DFT results

ωB97X-D3(BJ) predicts that the homogeneous gas-phase protolytic reaction between Ta(CH3O)2F3 and CH3OH producing Ta(CH3O)3F2 and HF has a distance between the Ta and F atoms of the reacting bond in the first reactant of 1.92 Å, a Mayer bond order of the first reactant's reacting tantalum–fluorine bond of 0.92, a Ta partial charge in the first reactant (Hirshfeld scheme) of 0.94 e, a reacting H-O bond distance in reactant 2 of 0.96 Å and a Mayer bond index for the H-O bond that reacts in the second reactant of 0.98.